Computed values

1. c-boron nitride, O_N–Vac_B, charge -1, spin 1/2, about Cs symmetry, nucleus: B with 4 N at 1.51 to 1.59 Å, 1.51 Å from the atom with the most spin: PBEsol on HSE06 geometries isotropic ¹¹B hyperfine coupling a -11.0 MHz, axial ¹¹B hyperfine coupling b (A∥ = a + 2b) 1.82 MHz, quadrupole coupling eQVzz/h of ¹¹B 0.51 MHz, net spin on the atom (in its Voronoi cell) -0.002 electrons